Cu₂GaBS₄(101) slab (space group I-4, no. 82), top layer Cu, then S and, on the other side, top layer S, then B, S and Ga by r²SCAN => mean surface energy 0.49 J/m², empty surface states below conduction bottom 0.57 eV, mean tensile surface stress averaged over directions 0.0 N/m
InVO₄ (indium vanadate) (space group Cmcm, no. 63), indium-site magnesium by HSE (remark: further charges may be stable) => transition level above valence band (+1/-1) 0.67 eV, transition level below conduction band (+1/-1) 4.04 eV